Formula, System, Theory, Remark, Result
Hf(NH3)F adsorbed on the Hf/N-terminated HfN(100) surface, -, rev-vdW-DF2, the program warned about an electronic state, shortest bond from adsorbate Hf to surface N 2.12 Å; shortest bond from adsorbate Hf to surface Hf 3.12 Å; shortest bond from adsorbate F to surface Hf 2.23 Å; Hf-F bond length within the adsorbate 2.05 Å; Hf-N bond length within the adsorbate 2.32 Å; N-H bond length within the adsorbate 1.03 Å
"Hf(OEt)4 adsorbed on TiN(111), with a full layer of NH in the places of the next N", "non-dissociative adsorption, θ = 0.68 nm⁻²", r²SCAN+rVV10, an idealized termination, "shortest bond from adsorbate Hf to surface N 2.38 Å; shortest bond from adsorbate Hf to surface H 2.31 Å; shortest hydrogen bond (N-H···O, from the surface's H to the acceptor) 1.68 Å; largest change in Hf-O bond length on adsorption 0.166 Å; largest change in C-H bond length on adsorption 0.010 Å"